Calculated properties

When a pair of neutral Cs and Lu atoms in vacuum (lowest electronic state found, relative to the separated-atom limit) is calculated with scalar-relativistic r²SCAN (remark: not checked against measurements), the interatomic potential at 0.9 Å is 466.3 eV, the interatomic potential at 1 Å is 301.6 eV, the interatomic potential at 1.1 Å is 199.5 eV, the interatomic potential at 1.2 Å is 134.8 eV, the interatomic potential at 1.3 Å is 92.78 eV and the interatomic potential at 1.4 Å is 64.18 eV.
When an isolated pair of neutral Ti and Ga atoms (lowest electronic state found, relative to the separate atoms) is calculated with scalar-relativistic r²SCAN (remark: not checked against measurements; r2SCAN's free Ti atom has a configuration that isn't the lowest in CCSD(T)), the interatomic potential at 0.9 Å is 147.4 eV, the interatomic potential at 1 Å is 94.90 eV, the interatomic potential at 1.1 Å is 61.21 eV, the interatomic potential at 1.2 Å is 39.31 eV, the interatomic potential at 1.3 Å is 25.47 eV and the interatomic potential at 1.4 Å is 16.65 eV.
We ran scalar-relativistic MP2 on an isolated pair of neutral Li atoms (lowest electronic state found, relative to the separate atoms) (remark: not checked against measurements; less sure, as one determinant describes the pair poorly) and found that its interatomic potential at 0.7 Å is 18.48 eV, its interatomic potential at 0.8 Å is 12.30 eV, its interatomic potential at 0.9 Å is 8.666 eV, its interatomic potential at 1 Å is 6.453 eV, its interatomic potential at 1.1 Å is 5.026 eV and its interatomic potential at 1.2 Å is 4.040 eV.
When a pair of neutral Mn and Se atoms in vacuum (lowest electronic state found, relative to the separated-atom limit) is calculated with scalar-relativistic MP2 (remark: not checked against measurements), the interatomic potential at 0.4 Å is 2715.3 eV, the interatomic potential at 0.45 Å is 1891.4 eV, the interatomic potential at 0.5 Å is 1362.0 eV, the interatomic potential at 0.6 Å is 769.0 eV, the interatomic potential at 0.7 Å is 461.5 eV and the interatomic potential at 0.8 Å is 281.2 eV.
When a pair of neutral Tl and Pb atoms in vacuum (lowest electronic state found, relative to the separated-atom limit) is calculated with scalar-relativistic PBE0 (remark: not checked against measurements; lacks spin-orbit coupling, which matters here), the interatomic potential at 1.2 Å is 179.3 eV, the interatomic potential at 1.3 Å is 117.2 eV, the interatomic potential at 1.4 Å is 76.25 eV, the interatomic potential at 1.5 Å is 49.71 eV, the interatomic potential at 1.6 Å is 32.36 eV and the interatomic potential at 1.8 Å is 13.41 eV.
When a pair of neutral V and Bi atoms in vacuum (lowest electronic state found, relative to the separated-atom limit) is calculated with scalar-relativistic r²SCAN (remark: not checked against measurements; r2SCAN's free V atom has a configuration that isn't the lowest in CCSD(T); lacks spin-orbit coupling, which matters here), the interatomic potential at 1.6 Å is 16.70 eV, the interatomic potential at 1.8 Å is 6.335 eV, the interatomic potential at 2 Å is 1.429 eV, the interatomic potential at 2.2 Å is -0.815 eV and the interatomic potential at 2.4 Å is -1.663 eV.
When an isolated pair of neutral H and Cl atoms (lowest electronic state found, relative to the separate atoms) is calculated with scalar-relativistic LDA (remark: not checked against measurements), the interatomic potential at 0.05 Å is 3523.5 eV, the interatomic potential at 0.07 Å is 2260.0 eV, the interatomic potential at 0.1 Å is 1353.7 eV, the interatomic potential at 0.125 Å is 954.9 eV, the interatomic potential at 0.15 Å is 706.0 eV and the interatomic potential at 0.2 Å is 427.4 eV.
When a pair of neutral Na and Cl atoms in vacuum (lowest electronic state found, relative to the separated-atom limit) is calculated with scalar-relativistic ωB97M-V (remark: not checked against measurements), the interatomic potential at 0.4 Å is 907.3 eV, the interatomic potential at 0.45 Å is 694.7 eV, the interatomic potential at 0.5 Å is 522.8 eV, the interatomic potential at 0.6 Å is 292.2 eV, the interatomic potential at 0.7 Å is 170.8 eV and the interatomic potential at 0.8 Å is 105.2 eV.
When an isolated pair of neutral Ni and Tl atoms (lowest electronic state found, relative to the separate atoms) is calculated with scalar-relativistic ωB97M-V (remark: not checked against measurements; lacks spin-orbit coupling, which matters here), the interatomic potential at 1 Å is 186.5 eV, the interatomic potential at 1.1 Å is 119.7 eV, the interatomic potential at 1.2 Å is 77.02 eV, the interatomic potential at 1.3 Å is 49.29 eV, the interatomic potential at 1.4 Å is 31.52 eV and the interatomic potential at 1.5 Å is 19.89 eV.
When a pair of neutral Sr and Nb atoms in vacuum (lowest electronic state found, relative to the separated-atom limit) is calculated with scalar-relativistic LDA (remark: not checked against measurements), the interatomic potential at 0.3 Å is 9621.4 eV, the interatomic potential at 0.35 Å is 6433.0 eV, the interatomic potential at 0.4 Å is 4532.0 eV, the interatomic potential at 0.45 Å is 3278.4 eV, the interatomic potential at 0.5 Å is 2339.2 eV and the interatomic potential at 0.6 Å is 1278.2 eV.
When an isolated pair of neutral Te and Pt atoms (lowest electronic state found, relative to the separate atoms) is calculated with scalar-relativistic r²SCAN (remark: not checked against measurements), the interatomic potential at 0.4 Å is 8700.5 eV, the interatomic potential at 0.45 Å is 6058.7 eV, the interatomic potential at 0.5 Å is 4370.3 eV, the interatomic potential at 0.6 Å is 2441.2 eV, the interatomic potential at 0.7 Å is 1408.5 eV and the interatomic potential at 0.8 Å is 835.3 eV.
We ran scalar-relativistic ωB97M-V on an isolated pair of neutral Kr and I atoms (lowest electronic state found, relative to the separate atoms) (remark: not checked against measurements) and found that its interatomic potential at 2.2 Å is 4.130 eV, its interatomic potential at 2.4 Å is 2.058 eV, its interatomic potential at 2.6 Å is 0.983 eV, its interatomic potential at 2.8 Å is 0.439 eV, its interatomic potential at 3 Å is 0.170 eV and its interatomic potential at 3.25 Å is 0.024 eV.
When a pair of neutral Ar and Nb atoms in vacuum (lowest electronic state found, relative to the separated-atom limit) is calculated with scalar-relativistic CCSD(T) (remark: not checked against measurements), the interatomic potential at 0.8 Å is 311.9 eV, the interatomic potential at 0.9 Å is 199.0 eV, the interatomic potential at 1 Å is 128.8 eV, the interatomic potential at 1.1 Å is 86.33 eV, the interatomic potential at 1.2 Å is 58.29 eV and the interatomic potential at 1.3 Å is 39.64 eV.
When a pair of neutral Ne and Sb atoms in vacuum (lowest electronic state found, relative to the separated-atom limit) is calculated with scalar-relativistic Hartree-Fock (remark: not checked against measurements), the interatomic potential at 0.2 Å is 9270.4 eV, the interatomic potential at 0.25 Å is 5708.1 eV, the interatomic potential at 0.3 Å is 3770.5 eV, the interatomic potential at 0.35 Å is 2633.5 eV, the interatomic potential at 0.4 Å is 1890.2 eV and the interatomic potential at 0.45 Å is 1369.1 eV.
When an isolated pair of neutral Cr and As atoms (lowest electronic state found, relative to the separate atoms) is calculated with scalar-relativistic CCSD(T) (remark: not checked against measurements), the interatomic potential at 0.9 Å is 168.2 eV, the interatomic potential at 1 Å is 105.7 eV, the interatomic potential at 1.1 Å is 67.07 eV, the interatomic potential at 1.2 Å is 42.43 eV, the interatomic potential at 1.3 Å is 26.81 eV and the interatomic potential at 1.5 Å is 9.822 eV.
When an isolated pair of neutral H and Os atoms (lowest electronic state found, relative to the separate atoms) is calculated with scalar-relativistic r²SCAN (remark: not checked against measurements), the interatomic potential at 0.3 Å is 508.8 eV, the interatomic potential at 0.35 Å is 350.2 eV and the interatomic potential at 0.4 Å is 248.5 eV.
When an isolated pair of neutral P and Pb atoms (lowest electronic state found, relative to the separate atoms) is calculated with scalar-relativistic r²SCAN (remark: not checked against measurements), the interatomic potential at 0.7 Å is 614.0 eV, the interatomic potential at 0.8 Å is 374.4 eV and the interatomic potential at 0.9 Å is 231.4 eV.
We ran scalar-relativistic MP2 on a pair of neutral Mg and Mn atoms in vacuum (lowest electronic state found, relative to the separated-atom limit) (remark: not checked against measurements) and found that its interatomic potential at 0.45 Å is 842.2 eV, its interatomic potential at 0.5 Å is 616.9 eV, its interatomic potential at 0.6 Å is 358.1 eV, its interatomic potential at 0.7 Å is 225.6 eV, its interatomic potential at 0.9 Å is 95.65 eV and its interatomic potential at 1 Å is 61.74 eV.
When a pair of neutral Li and Hg atoms in vacuum (lowest electronic state found, relative to the separated-atom limit) is calculated with scalar-relativistic r²SCAN (remark: not checked against measurements), the interatomic potential at 0.9 Å is 59.18 eV, the interatomic potential at 1 Å is 38.91 eV, the interatomic potential at 1.1 Å is 26.03 eV, the interatomic potential at 1.2 Å is 17.74 eV, the interatomic potential at 1.3 Å is 12.27 eV and the interatomic potential at 1.4 Å is 8.573 eV.
We ran scalar-relativistic CCSD(T) on an isolated pair of neutral Sc and Pd atoms (lowest electronic state found, relative to the separate atoms) (remark: not checked against measurements) and found that its interatomic potential at 0.7 Å is 541.2 eV, its interatomic potential at 0.8 Å is 310.6 eV, its interatomic potential at 0.9 Å is 184.7 eV, its interatomic potential at 1 Å is 112.8 eV, its interatomic potential at 1.1 Å is 69.62 eV and its interatomic potential at 1.2 Å is 42.63 eV.
We ran scalar-relativistic PBE0 on a pair of neutral Li and Pt atoms in vacuum (lowest electronic state found, relative to the separated-atom limit) (remark: not checked against measurements) and found that its interatomic potential at 0.125 Å is 9658.4 eV, its interatomic potential at 0.15 Å is 6858.4 eV, its interatomic potential at 0.2 Å is 3786.2 eV, its interatomic potential at 0.25 Å is 2312.9 eV, its interatomic potential at 0.3 Å is 1518.6 eV and its interatomic potential at 0.35 Å is 1039.4 eV.
We ran scalar-relativistic Hartree-Fock on a pair of neutral N and Ag atoms in vacuum (lowest electronic state found, relative to the separated-atom limit) (remark: not checked against measurements) and found that its interatomic potential at 0.45 Å is 919.2 eV, its interatomic potential at 0.5 Å is 683.1 eV, its interatomic potential at 0.6 Å is 375.1 eV, its interatomic potential at 0.7 Å is 209.8 eV, its interatomic potential at 0.8 Å is 122.5 eV and its interatomic potential at 0.9 Å is 74.80 eV.
We ran scalar-relativistic CCSD(T) on a pair of neutral Li and K atoms in vacuum (lowest electronic state found, relative to the separated-atom limit) (remark: not checked against measurements) and found that its interatomic potential at 0.05 Å is 11633.6 eV, its interatomic potential at 0.07 Å is 7421.6 eV, its interatomic potential at 0.1 Å is 4421.2 eV, its interatomic potential at 0.125 Å is 3125.3 eV, its interatomic potential at 0.15 Å is 2327.5 eV and its interatomic potential at 0.2 Å is 1433.1 eV.
When a pair of neutral Tc and I atoms in vacuum (lowest electronic state found, relative to the separated-atom limit) is calculated with scalar-relativistic MP2 (remark: not checked against measurements), the interatomic potential at 1.4 Å is 49.75 eV, the interatomic potential at 1.5 Å is 31.98 eV, the interatomic potential at 1.6 Å is 20.52 eV, the interatomic potential at 1.8 Å is 6.709 eV, the interatomic potential at 2 Å is 0.655 eV and the interatomic potential at 2.2 Å is -1.838 eV.
When a pair of neutral I and Hf atoms in vacuum (lowest electronic state found, relative to the separated-atom limit) is calculated with scalar-relativistic CCSD(T) (remark: not checked against measurements), the interatomic potential at 0.6 Å is 2211.3 eV, the interatomic potential at 0.7 Å is 1263.2 eV, the interatomic potential at 0.8 Å is 746.7 eV, the interatomic potential at 0.9 Å is 462.4 eV and the interatomic potential at 1 Å is 298.2 eV.
We ran scalar-relativistic CCSD(T) on a pair of neutral He and Sr atoms in vacuum (lowest electronic state found, relative to the separated-atom limit) (remark: not checked against measurements) and found that its interatomic potential at 0.07 Å is 9116.5 eV, its interatomic potential at 0.1 Å is 5342.4 eV, its interatomic potential at 0.125 Å is 3714.1 eV, its interatomic potential at 0.15 Å is 2695.6 eV, its interatomic potential at 0.2 Å is 1556.3 eV and its interatomic potential at 0.25 Å is 992.7 eV.
When a pair of neutral Ti and Pd atoms in vacuum (lowest electronic state found, relative to the separated-atom limit) is calculated with scalar-relativistic PBE0 (remark: not checked against measurements), the interatomic potential at 0.6 Å is 971.8 eV, the interatomic potential at 0.7 Å is 541.7 eV, the interatomic potential at 0.8 Å is 309.4 eV, the interatomic potential at 0.9 Å is 183.4 eV, the interatomic potential at 1 Å is 111.8 eV and the interatomic potential at 1.1 Å is 68.67 eV.
When a pair of neutral C and Si atoms in vacuum (lowest electronic state found, relative to the separated-atom limit) is calculated with scalar-relativistic CCSD(T) (remark: not checked against measurements), the interatomic potential at 1.5 Å is -3.185 eV.
We ran scalar-relativistic r²SCAN on a pair of neutral Co and Ba atoms in vacuum (lowest electronic state found, relative to the separated-atom limit) (remark: not checked against measurements) and found that its interatomic potential at 0.7 Å is 684.9 eV, its interatomic potential at 0.8 Å is 406.7 eV and its interatomic potential at 0.9 Å is 240.4 eV.
We ran scalar-relativistic PBE0 on a pair of neutral V and Br atoms in vacuum (lowest electronic state found, relative to the separated-atom limit) (remark: not checked against measurements) and found that its interatomic potential at 2 Å is -2.670 eV.
When a pair of neutral Mo and Lu atoms in vacuum (lowest electronic state found, relative to the separated-atom limit) is calculated with scalar-relativistic CCSD(T) (remark: not checked against measurements; less sure, as one determinant describes the pair poorly), the interatomic potential at 1.8 Å is 2.446 eV and the interatomic potential at 2 Å is -0.291 eV.
We ran scalar-relativistic LDA on a pair of neutral He and Ag atoms in vacuum (lowest electronic state found, relative to the separated-atom limit) (remark: not checked against measurements) and found that its interatomic potential at 1.3 Å is 4.042 eV, its interatomic potential at 1.4 Å is 2.575 eV, its interatomic potential at 1.5 Å is 1.669 eV, its interatomic potential at 1.6 Å is 1.103 eV, its interatomic potential at 1.8 Å is 0.510 eV and its interatomic potential at 2 Å is 0.247 eV.